DFT results

Within ωB97M-V/C-PCM//B3LYP-D4, Si–O bond cleavage in SiF₃-OSi(OH)₃ (a cluster model of SiO₂) by F⁻ in aqueous solution (no extra explicit waters, [etchant] = 1 mol/L, by an associative mechanism) (remark: this method missed its lab check; with so few waters the separated reactants lie too high, so the etchant seems too reactive) is found to have a ΔG of the reactant complex vs. separated reactants (25 °C) of -47.5 kJ/mol, a free energy of the Si–F bond-forming transition state TS1 relative to the isolated reactants at 25 °C of -43.6 kJ/mol, a free energy ΔG of the reaction intermediate referenced to infinitely separated reactants (adduct, 25 °C) of -112.1 kJ/mol and a free energy of the product complex with respect to the isolated reactants at 25 °C of 53.6 kJ/mol. Within r²SCAN+rVV10//rev-vdW-DF2, CH₃CH₂I* → CH₃CHI* + H* on Ir(111) with 2.5 Me-amd per nm² (1.61 nm² cell, Me-amd: N,N'-dimethylacetamidinate) (remark: not checked against measurements) is found to have an energy of reaction with all species adsorbed separately of -0.57 eV. Within PBEsol ΔSCF on r²SCAN+rVV10 geometries, a C atom (in CO; bonded to O, and to Cu of the surface) of the adsorbed product of the step CoCp(CO)2 → Co(C5H5)(CO)* + CO* on uncovered (110) face of copper (θ = 0.93 nm⁻²) (remark: not checked against measurements; the product may have lower forms) is found to have a C 1s binding energy shift vs. C bound to O and Co in gaseous CpCo(CO)2 (adsorbate-free surface's work function added) of -2.13 eV. Within r²SCAN+rVV10, adsorbed CF₂ on clean TaC(100) (non-dissociative adsorption, θ = 0.78 nm⁻²) (remark: at best metastable, as a reacted form is lower in r2SCAN+rVV10) is found to have a sum of the net atomic Bader charges over the adsorbate of -0.44 e and a work function change upon adsorption of 0.22 eV. Within HSE06 hybrid DFT, Mg on Si's site next to P on C's site in 4H-SiC (P63mc) (4H polytype, charge 0, spin 1/2, on the quasi-cubic site of C and the quasi-cubic site of Si, about Cs symmetry, nucleus: C with 4 Si at 1.88 to 1.90 Å, 2.83 Å from the atom with the most spin, mean of 2 alike) is found to have a principal ¹³C hyperfine coupling constant of smallest magnitude of 5.30 MHz, an intermediate-magnitude principal value of the ¹³C hyperfine tensor of 5.49 MHz, a ¹³C hyperfine principal value Azz (largest in magnitude) of 25.7 MHz and a core-polarization correction to the ¹³C Fermi-contact hyperfine coupling of -7.37 MHz. Within HSE06 ΔSCF on r²SCAN+rVV10 geometries, a C atom (in CHO; bonded to H and O, and to O of the surface) of reacted HCOOH (split into OH (on Zn) and CHO (on O and Zn)) on hydroxylated wz-ZnO(0001) (5.6 μ-OH nm⁻²) (θ = 0.92 nm⁻²) (remark: not checked against measurements; the slab has an unscreened polarization field; other products may be lower; less sure, as electrons probably drifted into a level that the hole pulls down) is found to have a shift in carbon 1s binding energy from that of carbon bonded to H and 2 O in HCOOH vapour of -3.68 eV. the homogeneous gas-phase abstraction Al(CH₃CH(CH₃)O)(CH₃)₂ + NH₂ ⟶ Al(CH₃CH(CH₂)O)(CH₃)₂ + NH₃ was studied in ωB97M-V//ωB97X-D3(BJ), where its κ_Eckart (highest TS, 100 °C) equals 1, its κ_Eckart (highest TS, 200 °C) equals 1, its κ_Eckart (highest TS, 300 °C) equals 1 and its κ_Eckart (highest TS, 400 °C) equals 1. Ca on Al's site next to Zr on Al's site in alpha-Al2O3 (R-3c) (charge +2, spin 1, about C1 symmetry, nucleus: O with 4 Al at 1.87 to 2.19 Å and 1 O at 2.14 Å, with the most spin, mean of 2 alike) was studied in HSE06 hybrid DFT, where its isotropic hyperfine interaction with the oxygen-17 nucleus equals -28.9 MHz, its ¹⁷O anisotropic HFCC A_aniso (A∥ = A_iso + 2A_aniso) equals -40.6 MHz, its e²qQ/h for ¹⁷O equals -8.46 MHz, its asymmetry parameter η equals 0.38, its integrated spin magnetization in the atom's Voronoi volume equals 0.493 electrons and its Ns↑ − Ns↓ in the atom's PAW sphere equals 0.011 electrons. Within r²SCAN molecular dynamics, the recoil ejection of Hf from the surface of (-111) surface of monoclinic HfO₂, originally clean, then Cl-substituted (O replaced by 2 Cl, 3.1 per nm²) (kick along the outward normal to Hf, 4 Hf-O and 2 Hf-Cl bonds to the surface, 2.33 Å below the highest atom, 1.31 nm² cell at 0 K, one trajectory at 21.91 eV recoil) (remark: may be off, as the trajectory didn't conserve energy well) is found to have a PE gain (t = 123.71 fs) of 12.69 eV, a PE gain (t = 193.58 fs) of 14.41 eV, a PE gain (t = 243.68 fs) of 13.60 eV, a PE gain (t = 284.27 fs) of 14.57 eV and a PE gain (t = 380.06 fs) of 13.76 eV. a bilayer of WSSe (S-W-Se from the bottom) on WSSe (Se-W-S from the bottom) sliding from AbA BcB to AbA CaC stacking (at -2% biaxial strain, sites lettered from the bottom, anions in capitals) was studied in DFT-LDA (remark: not checked against measurements), where its unit-cell parameter frozen at the single-layer value for the imposed strain equals 3.127 Å, its change in the electrostatic potential jump, upper minus lower vacuum equals 175.2 mV, its 2D ferroelectric polarization (half the magnitude of the out-of-plane dipole change per area on switching) equals 0.775 pC/m, its energy barrier for interlayer sliding equals 17.87 meV per unit cell, its areal sliding energy barrier equals 2.111 meV Å⁻² and its interlayer shear strength equals 600 MPa. An O atom (bonded to 1 In and 3 Zn; 2.65 Å from the defect) at an O vacancy holding one H (charge -1; as H on metal; the missing O was bonded to 1 In and 3 Zn; nearest metals Zn at 1.6 Å, Zn at 1.9 Å, In at 2.1 Å, Zn at 2.5 Å and Zn at 3.1 Å) in amorphous In-Zn oxide (In:Zn = 1:5) was studied in r2SCAN meta-GGA (remark: not checked against measurements; a learned potential made the glass; it may ionize in a larger cell; metals trap two of the electrons, and in HSE06 such forms are almost never as stable as charge +1; without the cell's charged background, about 0.2 eV higher per unit of positive charge; with the core hole its sign may differ), where its initial-state O 1s binding energy relative to the average for oxygen in the defect-free film equals -0.04 eV and its O 1s binding energy shift in the initial-state approximation, relative to the same atom without the defect equals -0.12 eV. An O atom (bonded to 1 H at 0.97 Å and 2 Hf at 2.10 to 2.17 Å; bonded to the added H; 1.1 Å into the amorphous HfO2 from the interface) at Cl on S's site with added H (charge +1; spin moment 1 μB; 0.6 Å into the monolayer MoS2 from the interface) in a stack of a-HfO₂/1L-MoS₂ heterostructure was studied in PBEsol ΔSCF on HSE06+D3(BJ) geometries (remark: atoms' shifts narrowly missed their lab check; one small model of the interface; the mean of any spin-split line), where its EB − ⟨EB⟩ for O 1s (average taken inside the amorphous HfO₂ without the defect) equals 1.45 eV. an α-In2Se3-type monolayer of Al2Se3 at the transition state of uniform reversal with its dipole like the polar form's (polar reference with the sixfold metal above the fourfold one, applied field given as D/ε0, vertical, positive upward, ions clamped) was studied in r²SCAN+rVV10 (remark: not checked against measurements), where its relative energy with respect to the polar structure at -2 V/nm equals 171.36 meV per 5-atom cell, its relative energy with respect to the polar structure at -1 V/nm equals 158.09 meV per 5-atom cell, its relative energy with respect to the polar structure at -0.4 V/nm equals 150.18 meV per 5-atom cell, its relative energy with respect to the polar structure at 0 V/nm equals 144.93 meV per 5-atom cell, its relative energy with respect to the polar structure at 0.4 V/nm equals 139.70 meV per 5-atom cell and its relative energy with respect to the polar structure at 1 V/nm equals 131.88 meV per 5-atom cell. The recoil ejection of F from the surface of initially bare Ge(100), with buckled dimers (p(2×2)), then modified (added F: 9.4 per nm²) (kick along the outward normal to the F atom, which has 1 F-Ge bond to the surface and is outermost, 1.28 nm² cell at 0 K) was studied in r²SCAN molecular dynamics (remark: this method missed its lab check on differences between elements' cohesive energies; from the kinematics of one elastic head-on hit from behind, so not a sputtering threshold), where its incident He ion energy Ei at which T_max reaches the recoil threshold equals 9.26 eV, its incident Ne ion energy Ei at which T_max reaches the recoil threshold equals 5.33 eV, its incident Ar ion energy Ei at which T_max reaches the recoil threshold equals 6.09 eV, its incident Kr ion energy Ei at which T_max reaches the recoil threshold equals 8.83 eV, its incident Xe ion energy Ei at which T_max reaches the recoil threshold equals 12.1 eV and its electron beam energy at the knock-on threshold equals 44.2 keV. The reaction N-H* + P(NMe2)3 → N-P(NMe2)2* + HNMe2 (first ligand exchange) on NH₂/NH-terminated β-Si₃N₄(0001) (6.0 and 6.0 nm⁻², respectively) (simulation cell of area 1.50 nm²) was studied in r²SCAN+rVV10, where its ε_HOMO of the starting slab relative to the vacuum level equals -4.24 eV, its position of the initial slab's lowest empty electronic state relative to E_vac equals -0.54 eV, its surface-normal dipole of the simulation cell at the TS minus that of the surface before reaction (positive outwards) equals 0.37 e Å and its q_Hirshfeld(reacting H) at the TS equals 0.09 e. Within r2SCAN meta-GGA, an H at an O vacancy site in amorphous Sn Zn oxide with Sn and Zn in the atomic ratio 1:1 (remark: a learned potential made the glass; not checked against measurements; leaves out levels buried in the valence band; some of its traps are shallow in r2SCAN, and may ionise in a larger cell) is found to have a standard deviation among sites of the filled Kohn-Sham defect level, charge state -1 of 0.37 eV.